DFT results

Within one-shot HSE06 on r2SCAN+rVV10 orbitals and geometries, an isolated slab with 6 metal-atom layers built from bulk P42/nmc HfO$_2$ in the (110) orientation (indexed with a = 3.6 Å, b = 3.6 Å, c = 5.2 Å, 2 × (O → 2 F) per 26 Å² surface cell on each side) (remark: not checked against measurements) is found to have an E(parent bulk) − E(monoclinic P21/c bulk) of 155.5 meV per cation.